{"compound": "AgF₁₆Pt₃", "space_group": "P1̄", "method": "DFT-r2SCAN", "density [g/cm³]": 6.02, "energy above competing phases [meV/atom]": 1, "cohesive energy [eV/atom]": 3.08, "states at Fermi level [per eV per atom]": 0.40}
{"compound": "AgBiRaTe₃", "space_group": "Cmcm", "method": "r²SCAN+rVV10", "density [g/cm³]": 7.61, "energy above competing phases [meV/atom]": -13, "cohesive energy [eV/atom]": 3.31}
{"compound": "tristrontium silicate", "space_group": "P4/ncc", "method": "DFT-PBEsol", "density [g/cm³]": 4.78, "energy above competing phases [meV/atom]": 6}
{"compound": "FNa₃Se", "space_group": "P4/mbm", "method": "DFT-r2SCAN", "density [g/cm³]": 3.12, "energy above competing phases [meV/atom]": 16, "cohesive energy [eV/atom]": 3.26}
{"compound": "BiClHgO₂", "space_group": "C2/c", "method": "r²SCAN+D4", "density [g/cm³]": 8.09, "energy above competing phases [meV/atom]": 40}
{"compound": "N₂RaTi", "space_group": "Cmce", "method": "r²SCAN+rVV10", "density [g/cm³]": 6.78, "energy above competing phases [meV/atom]": -114, "cohesive energy [eV/atom]": 5.51}
{"compound": "MoB2S4", "space_group": "R3", "method": "r²SCAN+rVV10", "density [g/cm³]": 3.61, "energy above competing phases [meV/atom]": 30, "cohesive energy [eV/atom]": 5.09}
{"compound": "Cs₃Pd₂", "space_group": "R3̄", "method": "DFT-r2SCAN", "density [g/cm³]": 4.59, "energy above competing phases [meV/atom]": 164, "cohesive energy [eV/atom]": 1.92}
{"compound": "BaPt2O4", "space_group": "P-1", "system": "no spin", "method": "DFT-r2SCAN", "density [g/cm³]": 9.71, "cohesive energy [eV/atom]": 4.96, "states at Fermi level [per eV per atom]": 0.46}
{"compound": "FMgO₄SiY", "space_group": "C2/c", "method": "r²SCAN+rVV10", "density [g/cm³]": 4.20, "energy above competing phases [meV/atom]": -2, "cohesive energy [eV/atom]": 6.48}
{"compound": "Ac2MgGeO6", "space_group": "R-3", "method": "DFT-r2SCAN", "density [g/cm³]": 8.76, "cohesive energy [eV/atom]": 6.09}
{"compound": "LiO₄Rh₂", "space_group": "Fd3̄m", "method": "DFT-r2SCAN", "density [g/cm³]": 6.03, "energy above competing phases [meV/atom]": 11, "cohesive energy [eV/atom]": 4.63, "states at Fermi level [per eV per atom]": 0.55}
{"compound": "CsCuS₃Sn", "space_group": "C2/c", "method": "r²SCAN+rVV10", "density [g/cm³]": 4.29, "energy above competing phases [meV/atom]": 1, "cohesive energy [eV/atom]": 3.72}
{"compound": "S₆Sc₂YbZr", "space_group": "C2/m", "method": "r²SCAN+rVV10", "density [g/cm³]": 4.06, "energy above competing phases [meV/atom]": -12, "cohesive energy [eV/atom]": 5.68, "states at Fermi level [per eV per atom]": 0.32}
{"compound": "AsBO₆Si", "space_group": "P2₁2₁2₁", "method": "r²SCAN+rVV10", "density [g/cm³]": 3.24, "energy above competing phases [meV/atom]": 29, "cohesive energy [eV/atom]": 5.67}
{"compound": "cadmium tin arsenide", "space_group": "Pbam", "method": "r²SCAN+rVV10", "density [g/cm³]": 5.66, "energy above competing phases [meV/atom]": 60, "cohesive energy [eV/atom]": 2.85, "experimental value": "CdSnAs2 (chalcopyrite, I-42d): density = 5.72 g/cm³"}
{"compound": "AlAs₂In", "space_group": "R3m", "method": "r²SCAN+rVV10", "density [g/cm³]": 4.79, "energy above competing phases [meV/atom]": 25, "cohesive energy [eV/atom]": 3.59}
{"compound": "CuLiS₃Si", "space_group": "Cc", "method": "r²SCAN+rVV10", "density [g/cm³]": 2.97, "energy above competing phases [meV/atom]": 9, "cohesive energy [eV/atom]": 4.17}
{"compound": "AlBiS₃", "space_group": "Cm", "method": "r²SCAN+rVV10", "density [g/cm³]": 4.61, "energy above competing phases [meV/atom]": 29, "cohesive energy [eV/atom]": 3.92}
{"compound": "Al₅Ir₃Os", "space_group": "Cmmm", "method": "DFT-r2SCAN", "density [g/cm³]": 12.30, "energy above competing phases [meV/atom]": 43, "cohesive energy [eV/atom]": 6.14, "states at Fermi level [per eV per atom]": 0.26}
{"compound": "HO₃P₂", "space_group": "P1̄", "system": "nonmagnetic calculation", "method": "DFT-r2SCAN", "density [g/cm³]": 1.77, "cohesive energy [eV/atom]": 4.46}
{"compound": "Cr₂CuN₃", "space_group": "R3̄m", "method": "DFT-r2SCAN", "density [g/cm³]": 5.83, "energy above competing phases [meV/atom]": 259, "cohesive energy [eV/atom]": 4.52, "states at Fermi level [per eV per atom]": 0.55}
{"compound": "palmierite-type Ba3Nb2O8", "space_group": "R-3m", "method": "r²SCAN+rVV10", "density [g/cm³]": 5.41, "energy above competing phases [meV/atom]": 45, "cohesive energy [eV/atom]": 6.51}
{"compound": "Al₂MgP₄Si", "space_group": "I4̄2m", "method": "DFT-r2SCAN", "density [g/cm³]": 2.31, "energy above competing phases [meV/atom]": 8, "cohesive energy [eV/atom]": 4.02}
{"compound": "B₅BeLa", "space_group": "P4mm", "method": "r²SCAN+rVV10", "density [g/cm³]": 4.36, "energy above competing phases [meV/atom]": 127, "cohesive energy [eV/atom]": 6.09, "states at Fermi level [per eV per atom]": 0.15}
{"compound": "In₃O₂₀Rb₂Re₅", "space_group": "C2/c", "method": "DFT-r2SCAN", "density [g/cm³]": 5.38, "energy above competing phases [meV/atom]": 116, "cohesive energy [eV/atom]": 5.21}
{"compound": "Mg4NiO5", "space_group": "Fdd2", "method": "r²SCAN+U", "density [g/cm³]": 4.13, "energy above competing phases [meV/atom]": 77}
{"compound": "tin diselenide", "space_group": "Pna2₁", "method": "DFT-r2SCAN", "density [g/cm³]": 4.75, "energy above competing phases [meV/atom]": 57, "cohesive energy [eV/atom]": 3.14, "experimental value": "SnSe2 (P-3m1): cohesive energy = 3.03 eV per atom (heats of formation); SnSe2 (trigonal, P-3m1): density = 6.01 g/cm³"}
{"compound": "LiOH·H₂O", "space_group": "Pm", "method": "r²SCAN+D4", "density [g/cm³]": 1.56, "energy above competing phases [meV/atom]": 20, "experimental value": "LiOH(H2O) (C2/m): density = 1.51 g/cm³ (293 K)"}
{"compound": "OsPd₂Ti₂", "space_group": "I4/mmm", "method": "DFT-r2SCAN", "density [g/cm³]": 11.08, "cohesive energy [eV/atom]": 5.80, "states at Fermi level [per eV per atom]": 0.38}
{"compound": "Ca₃Os₄Si₄", "space_group": "I4/mmm", "method": "DFT-r2SCAN", "density [g/cm³]": 8.00, "energy above competing phases [meV/atom]": 5, "cohesive energy [eV/atom]": 5.77, "states at Fermi level [per eV per atom]": 0.36}
{"compound": "Mg₃N₄W", "space_group": "Pmc2₁", "method": "r²SCAN+rVV10", "density [g/cm³]": 5.06, "energy above competing phases [meV/atom]": 22, "cohesive energy [eV/atom]": 5.21}